{"compound": "MnCrO4", "space_group": "Cmmm", "method": "r2SCAN+rVV10", "formation energy [eV/atom]": -2.1}
{"compound": "L10 TaIr", "method": "PBE", "formation energy [eV/atom]": -0.6}
{"compound": "LuRuO3", "space_group": "Pnma", "method": "r2SCAN", "formation energy [eV/atom]": -2.4}
{"compound": "RbNi3AlO8", "space_group": "R3m", "method": "r2SCAN+rVV10", "formation energy [eV/atom]": -1.6}
{"compound": "Ac6PtI10", "space_group": "P-1", "method": "r2SCAN+rVV10", "formation energy [eV/atom]": -1.6}
{"compound": "Mo5PtB2", "space_group": "I4/mcm", "method": "PBE", "formation energy [eV/atom]": -0.3}
{"compound": "TlMnO2", "space_group": "P-1", "method": "PBEsol", "formation energy [eV/atom]": -1.2}
{"compound": "Tl2CdSnSe4", "space_group": "P4/nbm", "method": "r2SCAN+rVV10", "formation energy [eV/atom]": -0.6}
{"compound": "Li2BeF4", "space_group": "Cm", "method": "r2SCAN", "formation energy [eV/atom]": -3.3, "expt.": "Li2BeF4 (phenacite type, R-3): formation enthalpy -2273.6 kJ/mol (298.15 K, derived from calorimetric enthalpies of mixing)"}
{"compound": "PbF2", "space_group": "P-3m1", "method": "HSE06", "formation energy [eV/atom]": -2.3, "expt.": "PbF2 (phase not stated): formation enthalpy -664 kJ/mol (298 K)"}
{"compound": "LiCu3HfSe4", "space_group": "P-43m", "method": "HSE06", "formation energy [eV/atom]": -0.9}
{"compound": "Cr3RhN", "space_group": "Pm-3m", "method": "LDA", "formation energy [eV/atom]": -0.4}
{"compound": "NaBaCd4", "space_group": "F-43m", "method": "r2SCAN", "formation energy [eV/atom]": -0.2}
{"compound": "Al2TeS2", "space_group": "Cmc21", "method": "HSEsol", "formation energy [eV/atom]": -1.0}
{"compound": "Sr2CoSi2O7", "space_group": "P-421m", "method": "r2SCAN+U", "formation energy [eV/atom]": -3.0}
{"compound": "YCu6O8", "space_group": "Fm-3m", "method": "r2SCAN", "formation energy [eV/atom]": -1.2}
{"compound": "GdAuAl", "space_group": "Pnma", "method": "r2SCAN", "formation energy [eV/atom]": -0.8}
{"compound": "LiAlS2", "space_group": "P43212", "method": "r2SCAN", "formation energy [eV/atom]": -1.5}
{"compound": "FeVF6", "space_group": "P21/c", "method": "r2SCAN", "formation energy [eV/atom]": -3.0}
{"compound": "BaFe2O4", "space_group": "Cmc21", "method": "r2SCAN", "formation energy [eV/atom]": -2.2}
{"compound": "scheelite-type AgTcO4", "method": "r2SCAN", "formation energy [eV/atom]": -1.2}
{"compound": "LaAu2", "space_group": "P6/mmm", "method": "PBE", "formation energy [eV/atom]": -0.8}
{"compound": "(P4NHS4)(NH3)", "space_group": "P1", "method": "r2SCAN+D4", "formation energy [eV/atom]": -0.2}
{"compound": "EuTa4C2N3", "space_group": "P63mc", "method": "r2SCAN", "formation energy [eV/atom]": -1.0}
{"compound": "BaTiFeAs2", "space_group": "P42/mmc", "method": "r2SCAN", "formation energy [eV/atom]": -1.0}
{"compound": "TaO2", "space_group": "I4/mcm", "system": "no spin", "method": "PBE", "formation energy [eV/atom]": -2.1}
{"compound": "Li2TiN2", "space_group": "P-3m1", "method": "PBE", "formation energy [eV/atom]": -1.1}
{"compound": "Li4Cr2TcO7", "space_group": "P1", "method": "r2SCAN+rVV10", "formation energy [eV/atom]": -2.3}
{"compound": "ReGaSi", "space_group": "P3212", "method": "r2SCAN", "formation energy [eV/atom]": -0.2}
{"compound": "YNbN2I2", "space_group": "P21/m", "method": "r2SCAN+D4", "formation energy [eV/atom]": -1.4}
{"compound": "KYPt2As2", "space_group": "P63/mmc", "method": "r2SCAN", "formation energy [eV/atom]": -1.0}
{"compound": "Li4PdZnGe2", "space_group": "P-4m2", "method": "r2SCAN", "formation energy [eV/atom]": -0.5}